First-principles data

a-GaZnO (Ga:Zn = 1:2), 84 O atoms, quenched sample no. 7, free of defects / r²SCAN with semicore states (remark: such values missed their lab check; a learned potential made the glass) / mean absolute ¹⁷O NQCC (C_Q) over all O nuclei: 3.87 MHz / mean absolute ¹⁷O C_Q of the 48 OM3 sites (M = metal): 4.65 MHz / mean absolute ¹⁷O C_Q of the 36 OM4 sites (M = metal): 2.84 MHz
a-InZnO (In:Zn = 1:5), without defects / LAK on r²SCAN geometries (remark: such values missed their lab check; a learned potential made the glass) / mean absolute ¹⁷O quadrupolar coupling constant C_Q averaged over 6 quenched samples: 2.30 MHz / mean absolute C_Q(¹⁷O), min. of 6 quenched samples: 2.22 MHz / site-averaged absolute NQCC (C_Q) of O-17, maximum among 6 quenched structures: 2.42 MHz / 1σ of the mean absolute ¹⁷O C_Q over 6 quenched samples: 0.07 MHz / mean size of the quadrupole coupling C_Q of ⁶⁷Zn, mean over 6 quenched samples: 20.3 MHz / lowest average absolute ⁶⁷Zn quadrupole coupling constant C_Q of 6 quenched models: 19.3 MHz